DFT results

Task: estimate the DFT-r2SCAN result for KNp3O9 (Pm).
Answer: Np–O nearest-neighbor distance 1.89 Å and K–O nearest-neighbor distance 2.85 Å